Simulation summary

Calculations on the (C<sub>O</sub> + Ti<sub>In</sub>) complex in bixbyite In<sub>2</sub>O<sub>3</sub> (charge +2, spin 1/2, on the In site with 6 O at a mean 2.19 Å, about C1 symmetry, nucleus: In with 5 O at 2.12 to 2.16 Å, 3.46 Å from the atom with the most spin) with HSE06 (remark: the isotropic part lacks core polarization) yield an isotropic ¹¹⁵In hyperfine coupling a of 40.1 MHz and an axial ¹¹⁵In hyperfine coupling b (A∥ = a + 2b) of 3.03 MHz.